Computed values

SnIr<sub>2</sub>Cr (space group Fm-3m) | DFT-PBEsol | density 15.11 g/cm³ | mean distance to the nearest neighbour 2.706 Å | lattice constant a 6.250 Å | mean distance from the Ir site to its 8 nearest neighbours 2.706 Å
AlKSeTe (space group P222<sub>1</sub>) | DFT-r2SCAN | density 3.493 g/cm³ | mean distance to the nearest neighbour 2.677 Å | lattice constant a 7.523 Å | lattice constant b 7.529 Å | lattice constant c 9.155 Å
PbInPt<sub>10</sub> (space group Pmmm) | DFT-r2SCAN | density 19.41 g/cm³ | mean distance to the nearest neighbour 2.797 Å | lattice constant a 3.948 Å | lattice constant b 4.063 Å | lattice constant c 12.12 Å | mean distance from the In site to its 12 nearest neighbours 2.827 Å
Ge2Si5C (space group P3m1) | DFT-r2SCAN | density 3.405 g/cm³ | mean distance to the nearest neighbour 2.199 Å | lattice constant a 3.692 Å | lattice constant c 12.30 Å | mean distance from the Ge site to its 4 nearest neighbours 2.340 Å
SnCd4Se4Te (space group R3m) | r2SCAN+rVV10 | density 6.876 g/cm³ | mean distance to the nearest neighbour 2.870 Å | lattice constant a 4.102 Å | lattice constant c 50.30 Å | mean distance from the Cd site to its 6 nearest neighbours 2.877 Å
Co<sub>3</sub>Se<sub>2</sub> (space group Cmcm) | DFT-PBEsol | density 8.751 g/cm³ | mean distance to the nearest neighbour 2.347 Å | lattice constant a 3.326 Å | lattice constant b 11.18 Å | lattice constant c 6.830 Å | mean distance from the Co site to its first shell of neighbours 2.498 Å
InAlN2 (space group P3m1) | DFT-PBEsol | density 5.459 g/cm³ | mean distance to the nearest neighbour 1.972 Å | lattice constant a 3.315 Å | lattice constant c 10.85 Å | mean distance from the N site to its 4 nearest neighbours 2.036 Å
V<sub>2</sub>HfTe<sub>4</sub> (space group C2/m) | DFT-PBEsol (remark: not the ground state) | density 7.758 g/cm³ | mean distance to the nearest neighbour 2.750 Å | lattice constant a 13.94 Å | lattice constant b 3.989 Å | lattice constant c 7.032 Å | β of the conventional cell 120.0 °
Sb<sub>3</sub>AsBi<sub>12</sub> (space group R3m) | r2SCAN+rVV10 | density 8.762 g/cm³ | mean distance to the nearest neighbour 2.970 Å | lattice constant a 8.692 Å | lattice constant c 25.62 Å | mean distance from the Bi site to its 3 nearest neighbours 3.009 Å
RhCoZr<sub>2</sub> (space group Cmmm) | DFT-r2SCAN | density 8.546 g/cm³ | mean distance to the nearest neighbour 2.742 Å | lattice constant a 6.519 Å | lattice constant b 13.13 Å | lattice constant c 3.126 Å | mean distance from the Co site to its 8 nearest neighbours 2.762 Å
Ti<sub>3</sub>Br<sub>2</sub>Cl<sub>4</sub> (space group P3m1) | HSE06+D3 | density 3.987 g/cm³ | mean distance to the nearest neighbour 2.486 Å | lattice constant a 3.283 Å | lattice constant c 19.86 Å | mean distance from the Ti site to its 6 nearest neighbours 2.487 Å
WZnCa<sub>2</sub>O<sub>6</sub> (space group I4/m) | DFT-r2SCAN | density 5.986 g/cm³ | mean distance to the nearest neighbour 2.032 Å | lattice constant a 5.467 Å | lattice constant c 7.898 Å | mean distance from the Ca site to its 12 nearest neighbours 2.771 Å